DFT results

Within harmonic transition-state theory on optB88-vdW//rev-vdW-DF2, the reaction N2H4* → NH2NH* + H* on Mo(110) precovered with 6.2 Br per nm² (1.12 nm² cell) (remark: the same calculation in rev-vdW-DF2 missed its lab check on clean surfaces' barriers) is found to have a log10 of the forward rate coefficient in s⁻¹ at 200 °C of 6.4, a log10 of the forward rate coefficient in s⁻¹ at 300 °C of 7.5, a log10 of the forward rate coefficient in s⁻¹ at 400 °C of 8.4 and a lg(k$_{rev}$/s⁻¹) at 300 °C, site-normalised, unit coverages of -1.5.

dissociation of adsorbed SiHOC(CH$_{3}$)(CHC(CH$_{3}$)(O)) into adsorbed SiOC(CH$_{3}$)(CHC(CH$_{3}$)(O)) and an adsorbed H atom on the (111) surface of Ir was studied in harmonic transition-state theory on RPBE//rev-vdW-DF2, where its log10 of the forward rate coefficient in s⁻¹ at 200 °C equals 9.2, its log10 of the forward rate coefficient in s⁻¹ at 300 °C equals 9.9, its log10 of the forward rate coefficient in s⁻¹ at 400 °C equals 10.4 and its lg(k$_{rev}$/s⁻¹) at 300 °C, site-normalised, unit coverages equals 10.4.

Within harmonic transition-state theory on optB88-vdW//rev-vdW-DF2, cyclo[C(CH$_{2}$CH$_{3}$)(O)CHCHCHCH](ads) + O(ads) → cyclo[C(CH$_{2}$CH$_{3}$)(O)CCHCHCH](ads) + OH(ads) on Ru(10-15) (remark: the same calculation in rev-vdW-DF2 missed its lab check on barriers) is found to have a log10 of the forward rate coefficient in s⁻¹ per surface site at 200 °C, for unit coverages of the reactants of -2.9, a log10 of the forward rate coefficient in s⁻¹ per surface site at 300 °C, for unit coverages of the reactants of -0.1, a log10 of the forward rate coefficient in s⁻¹ per surface site at 400 °C, for unit coverages of the reactants of 1.9 and a lg(k$_{rev}$/s⁻¹) at 300 °C, site-normalised, unit coverages of 2.3.

cyclo[CH$_{2}$CH$_{2}$CHCHCH$_{2}$CHCHCH](ads) + O(ads) → cyclo[CCH$_{2}$CH$_{2}$CHCHCH$_{2}$CHCH](ads) + OH(ads) on Rh(211) was studied in harmonic transition-state theory on r2SCAN+rVV10//rev-vdW-DF2 (remark: the same calculation in rev-vdW-DF2 missed its lab check on barriers; the slab's lower magnetic state isn't used), where its log10 of the forward rate coefficient in s⁻¹ per surface site at 200 °C, for unit coverages of the reactants equals 2.2, its log10 of the forward rate coefficient in s⁻¹ per surface site at 300 °C, for unit coverages of the reactants equals 4.1, its log10 of the forward rate coefficient in s⁻¹ per surface site at 400 °C, for unit coverages of the reactants equals 5.4 and its lg(k$_{rev}$/s⁻¹) at 300 °C, site-normalised, unit coverages equals -0.3.

splitting of SiCl(CH3)2* into co-products SiClCH3* and CH3* on the (0001) face of cobalt was studied in harmonic transition-state theory on RPBE//rev-vdW-DF2, where its log10 of the forward rate coefficient in s⁻¹ at 200 °C equals 4.6, its log10 of the forward rate coefficient in s⁻¹ at 300 °C equals 5.9, its log10 of the forward rate coefficient in s⁻¹ at 400 °C equals 6.8 and its lg(k$_{rev}$/s⁻¹) at 300 °C, site-normalised, unit coverages equals 7.2.

Within harmonic transition-state theory on rev-vdW-DF2, the reaction Co(tmeda)Cl2* + H* → Co(tmeda)Cl* + HCl* on Al/Co-terminated CoAl(110) (tmeda: tetramethylethylenediamine) (remark: this method missed its lab check on barriers; only an estimate, as no saddle converged) is found to have a log10 of the forward rate coefficient in s⁻¹ per surface site at 200 °C, for unit coverages of the reactants of -0.8, a log10 of the forward rate coefficient in s⁻¹ per surface site at 300 °C, for unit coverages of the reactants of 1.7, a log10 of the forward rate coefficient in s⁻¹ per surface site at 400 °C, for unit coverages of the reactants of 3.4 and a lg(k$_{rev}$/s⁻¹) at 300 °C, site-normalised, unit coverages of 9.9.

Within harmonic transition-state theory on RPBE//rev-vdW-DF2, the decomposition of chemisorbed or physisorbed CH$_{3}$CHCHCCH to surface-bound CH$_{3}$CCHCCH and H on Al/Ir-terminated IrAl(110) is found to have a log10 of the forward rate coefficient in s⁻¹ at 200 °C of 6.6, a log10 of the forward rate coefficient in s⁻¹ at 300 °C of 7.8, a log10 of the forward rate coefficient in s⁻¹ at 400 °C of 8.7, a lg(k$_{rev}$/s⁻¹) at 300 °C, site-normalised, unit coverages of 4.6 and a log10 of the reactive sticking coefficient at 300 °C of 0.0.

Within harmonic transition-state theory on r2SCAN+rVV10//rev-vdW-DF2, the loss of one F atom from adsorbed CF$_{3}$C(O)CC(O)O to the Cu(111) surface, leaving CF$_{2}$C(O)CC(O)O* and F* (remark: the same calculation in rev-vdW-DF2 missed its lab check on barriers) is found to have a log10 of the forward rate coefficient in s⁻¹ at 200 °C of 4.7, a log10 of the forward rate coefficient in s⁻¹ at 300 °C of 6.2, a log10 of the forward rate coefficient in s⁻¹ at 400 °C of 7.2 and a lg(k$_{rev}$/s⁻¹) at 300 °C, site-normalised, unit coverages of 10.1.

Within harmonic transition-state theory on rev-vdW-DF2, the reaction CH3CH2CH3* → CH3CH2CH2* + H* on Si-terminated C49-TiSi2(021) (axes a < c < b) (remark: this method missed its lab check on barriers) is found to have a log10 of the forward rate coefficient in s⁻¹ at 200 °C of -2.8, a log10 of the forward rate coefficient in s⁻¹ at 300 °C of -0.2, a log10 of the forward rate coefficient in s⁻¹ at 400 °C of 1.6, a lg(k$_{rev}$/s⁻¹) at 300 °C, site-normalised, unit coverages of -4.1 and a log10 of the reactive sticking coefficient at 300 °C of -12.9.

the decomposition of adsorbed Ta(CH$_{3}$C(CH$_{2}$)CH$_{3}$)I4 into adsorbed TaI$_{4}$ and adsorbed CH$_{3}$C(CH$_{2}$)CH$_{3}$ on the Al-terminated (110) surface of Al$_{3}$Ta was studied in harmonic transition-state theory on optB88-vdW//rev-vdW-DF2 (remark: the same calculation in rev-vdW-DF2 missed its lab check on barriers; close to its periodic image, so may depend on the cell's size), where its log10 of the forward rate coefficient in s⁻¹ at 200 °C equals 10.7, its log10 of the forward rate coefficient in s⁻¹ at 300 °C equals 11.1, its log10 of the forward rate coefficient in s⁻¹ at 400 °C equals 11.4 and its lg(k$_{rev}$/s⁻¹) at 300 °C, site-normalised, unit coverages equals -0.2.

Within harmonic transition-state theory on optB88-vdW//rev-vdW-DF2, the reaction Sc(acac)* + H* → Sc* + Hacac* on Sc/Si-terminated ScSi(010) (axes c < a < b) (Hacac: acetylacetone (enol), acac: acetylacetonate) (remark: the same calculation in rev-vdW-DF2 missed its lab check on barriers; the program warned about an electronic state; the saddle is only one stage's, and another may be higher; DFT didn't follow the whole path) is found to have a log10 of the forward rate coefficient in s⁻¹ per surface site at 200 °C, for unit coverages of the reactants of -23.4, a log10 of the forward rate coefficient in s⁻¹ per surface site at 300 °C, for unit coverages of the reactants of -17.1, a log10 of the forward rate coefficient in s⁻¹ per surface site at 400 °C, for unit coverages of the reactants of -12.6 and a lg(k$_{rev}$/s⁻¹) at 300 °C, site-normalised, unit coverages of 10.2.